According to r2SCAN with HSE06 band edges, interstitial Mo in 4H-SiC in P63mc (in the growth that favours it most) has a formation energy with Fermi level at valence band top (charge +4) of 5.58 eV, a formation energy with Fermi level at valence band top (charge +3) of 5.60 eV, a formation energy with Fermi level at valence band top (charge +2) of 6.09 eV, a formation energy with Fermi level at valence band top (charge +1) of 7.13 eV, a formation energy with Fermi level at valence band top (charge 0) of 9.12 eV and a formation energy with Fermi level at valence band top (charge -1) of 12.72 eV.
According to r2SCAN with HSE06 band edges, a substitutional F impurity at the S site in RbIn5S8 in C2/m (4i site at (0.33, 0, 0.02), under the growth conditions most favorable for the defect) (remark: further charges may be stable) has a formation energy with Fermi level at valence band top (charge +1) of -1.33 eV and a formation energy with Fermi level at valence band top (charge -1) of 3.52 eV.
At the r2SCAN with HSE06 band edges level, a substitutional N impurity at the O site in tetragonal LiBO2 (under the most favorable growth conditions for the defect) shows a formation energy with Fermi level at valence band top (charge +3) of 0.07 eV, a formation energy with Fermi level at valence band top (charge +2) of -0.35 eV, a formation energy with Fermi level at valence band top (charge +1) of 1.04 eV, a formation energy with Fermi level at valence band top (charge 0) of 2.70 eV and a formation energy with Fermi level at valence band top (charge -1) of 6.15 eV.
At the r2SCAN with HSE06 band edges level, a Li self-interstitial in LiTaO3 in Pnma (under the most favorable growth conditions for the defect) shows a formation energy with Fermi level at valence band top (charge +1) of -2.66 eV and a formation energy with Fermi level at valence band top (charge 0) of 1.57 eV.